DFT results

free pair of neutral yttrium and palladium atoms, lowest electronic state found, the interaction energy over the bare nuclei's repulsion / scalar-relativistic r2SCAN (remark: not checked against measurements) / screening function φ(0.3 Å): 0.124 / screening function φ(0.35 Å): 0.0985 / screening function φ(0.4 Å): 0.0795 / screening function φ(0.45 Å): 0.0628 / screening function φ(0.5 Å): 0.0505 / screening function φ(0.6 Å): 0.0343